r2SCAN meta-GGA gives F at the Σ7 (21-30)[0001] symmetric tilt grain boundary in hcp Ru (1.64 solute atoms per nm²) (remark: this method missed its lab check) a segregation energy at the most stable site, relative to the most stable site in bulk Ru (negative = bound) of -2.15 eV.